Calculated properties

[r2SCAN+rVV10] ZrGeTe4 in Cmc2_1, neutral V_Ge center, Ge-rich: E_form = 1.48 eV
[r2SCAN] CaScIn6 in P4/mmm, neutral V_Sc center, Sc-rich: E_form = 1.51 eV